Computed values

gaseous SiBr(OMe) (name: bromo(methoxo)silicon) was studied in ωB97M-V//ωB97X-D3(BJ), where its ΔE for cation relaxation from the neutral equilibrium structure equals -0.53 eV and its energy change of the anion on relaxation from the neutral geometry equals -0.35 eV.
gaseous SiH2(vinyl) (name: dihydrido(vinyl)silicon) was studied in ωB97M-V//ωB97X-D3(BJ), where its ΔE for cation relaxation from the neutral equilibrium structure equals -0.75 eV and its energy change of the anion on relaxation from the neutral geometry equals -0.45 eV.